Task: estimate the DFT-HSE06 result for IrBaP (P2_13).
Answer: density of states within about 0.4 eV of the Fermi level 0.245 states/eV per atom

Q: What does r²SCAN+D3(BJ) give for a neutral Pd vacancy (8-fold site) in Pd3AgCu2 (P4/mmm) (24-atom cell) (remark: doubtful)?
A: The density of states within about 0.4 eV of the Fermi level is 0.817 states/eV per atom.

Q: What does DFT-PBEsol give for a neutral nitrogen vacancy in AuMn3N (Pm-3m) (35-atom supercell) (remark: not the ground state)?
A: The density of states within about 0.4 eV of the Fermi level is 0.804 states/eV per atom, the spin polarisation near the Fermi level is -12.94 %, the net spin moment of the cell is 66.12 μB and the largest spin moment on one atom is 2.942 μB.

Q: What does r²SCAN+D3(BJ)-ATM give for AuHf3N (Pm-3m)?
A: The density of states within about 0.4 eV of the Fermi level is 0.508 states/eV per atom.

Task: estimate the DFT-PBEsol result for nickel on the gold site in SnAu2U (R-3m) (substitution level 1/16).
Answer: density of states within about 0.4 eV of the Fermi level 1.679 states/eV per atom, spin polarisation near the Fermi level 0.43 %, net spin moment of the cell 0.103 μB and largest spin moment on one atom 2.071 μB

Task: estimate the DFT-PBEsol result for a neutral Mg-on-Pt antisite in SrMgPt2Sn (I-4m2) (25-atom cell).
Answer: density of states within about 0.4 eV of the Fermi level 0.477 states/eV per atom

Task: estimate the DFT-HSE06 result for cadmium on the zinc site in Zn3Pd2PtMg3 (P-62m) (substitution level 1/9).
Answer: density of states within about 0.4 eV of the Fermi level 0.289 states/eV per atom

Q: What does DFT-PBEsol give for neutral tellurium on the tin site (next to 6 Se) in Sn2AgTeSe3 (R-3m) (28-atom supercell)?
A: The density of states within about 0.4 eV of the Fermi level is 0.379 states/eV per atom.

Task: estimate the DFT-HSE06 result for aluminum on the gallium site in GaCu3Sc2 (R-3m) (substitution level 1/4).
Answer: density of states within about 0.4 eV of the Fermi level 0.480 states/eV per atom

Task: estimate the SG4 result for Pd3PtAu2Zn2 (I4mm).
Answer: density of states within about 0.4 eV of the Fermi level 0.338 states/eV per atom

Q: What does DFT-r2SCAN give for ZnZr8O9 (P1) (middle dopant pair)?
A: The density of states within about 0.4 eV of the Fermi level is 0.267 states/eV per atom.

Task: estimate the DFT-r2SCAN result for V3Se (Pm-3n).
Answer: density of states within about 0.4 eV of the Fermi level 0.584 states/eV per atom, shear modulus (Hill average) 110.7 GPa, Young's modulus (Hill average) 278.5 GPa, elastic constant C11 361.4 GPa, elastic constant C12 107.7 GPa and elastic constant C44 101.0 GPa

Task: estimate the r²SCAN+D3(BJ) result for W3NbS6Te2 (P3m1).
Answer: density of states within about 0.4 eV of the Fermi level 0.249 states/eV per atom

Q: What does DFT-PBEsol give for Al3Zn6Sr3Si2Ge (C2)?
A: The density of states within about 0.4 eV of the Fermi level is 0.233 states/eV per atom and the energy of mixing from SrZn2AlSi and SrZn2AlGe in the Imm2 structure is 0.365 meV/atom.

Q: What does DFT-r2SCAN give for tantalum on the hafnium site in Bi4Zr3Hf (Pmmn) (substitution level 1/4)?
A: The density of states within about 0.4 eV of the Fermi level is 0.547 states/eV per atom.

Q: What does mTASK give for Zn4La2MgSi3 (C222)?
A: The density of states within about 0.4 eV of the Fermi level is 0.256 states/eV per atom.

Q: What does BEEF-vdW give for a neutral yttrium vacancy (12-fold site) in BiZn2Y5 (I4/mcm) (32-atom supercell)?
A: The density of states within about 0.4 eV of the Fermi level is 0.997 states/eV per atom.

Task: estimate the HISS result for a neutral N interstitial in LaY2Pd9 (P4/mmm) (24-atom cell).
Answer: density of states within about 0.4 eV of the Fermi level 0.167 states/eV per atom

Task: estimate the DFT (LDA) result for thallium on the gallium site in GaInAs2 (R-3m) (substitution level 1/7).
Answer: density of states within about 0.4 eV of the Fermi level 0.509 states/eV per atom

Q: What does mBEEF give for boron on the phosphorus site in NiMgP (P6_3/mmc) (substitution level 1/8)?
A: The density of states within about 0.4 eV of the Fermi level is 0.435 states/eV per atom.

Task: estimate the MGGAC result for Sn2V (P6_222).
Answer: density of states within about 0.4 eV of the Fermi level 0.376 states/eV per atom, spin polarisation near the Fermi level -26.09 % and largest spin moment on one atom 1.223 μB

Task: estimate the optB88-vdW result for mercury on the zinc site in ZnAgScY (F-43m) (substitution level 1/8).
Answer: density of states within about 0.4 eV of the Fermi level 0.969 states/eV per atom

Q: What does DFT-PBEsol give for tin on the copper site in low-temperature orthorhombic CuLa2O4 (substitution level 1/4)?
A: The density of states within about 0.4 eV of the Fermi level is 0.087 states/eV per atom.

Task: estimate the DFT (LDA) result for BiMoTi2 (P4/mmm).
Answer: density of states within about 0.4 eV of the Fermi level 0.792 states/eV per atom

Q: What does DFT-r2SCAN give for Nb2HfTi2C5 (R3m)?
A: The density of states within about 0.4 eV of the Fermi level is 0.255 states/eV per atom.

Task: estimate the DFT (LDA) result for AlMo2 (P-3m1).
Answer: density of states within about 0.4 eV of the Fermi level 0.504 states/eV per atom

Q: What does DFT-PBEsol give for carbon on the boron site in Pt6Sr2BSb (R-3m) (substitution level 1/4) (remark: doubtful)?
A: The density of states within about 0.4 eV of the Fermi level is 0.320 states/eV per atom.

Q: What does r²SCAN+SOC give for tungsten on the titanium site in Al4Ti2Sc (I4/mmm) (substitution level 1/8)?
A: The density of states within about 0.4 eV of the Fermi level is 0.723 states/eV per atom.

Task: estimate the r²SCAN+rVV10 result for gold on the rhodium site (site 1 of 3) in Rh5La2B4 (Fmmm) (substitution level 1/15).
Answer: density of states within about 0.4 eV of the Fermi level 0.373 states/eV per atom

Task: estimate the DFT-PBEsol result for aluminum on the platinum site in L12 Ni3Pt (Pm-3m) (substitution level 1/8).
Answer: density of states within about 0.4 eV of the Fermi level 1.469 states/eV per atom, spin polarisation near the Fermi level -48.64 %, net spin moment of the cell 16.7 μB and largest spin moment on one atom 0.648 μB

Task: estimate the HSE12 result for a neutral zirconium vacancy in AuCo4Zr (F-43m) (24-atom supercell).
Answer: density of states within about 0.4 eV of the Fermi level 0.304 states/eV per atom, spin polarisation near the Fermi level -6.15 %, net spin moment of the cell 30.76 μB and largest spin moment on one atom 2.141 μB

Q: What does r²SCAN+SOC give for a neutral Li interstitial in Li2HgHF6 (C2/m) (30-atom cell)?
A: The density of states within about 0.4 eV of the Fermi level is 0.208 states/eV per atom.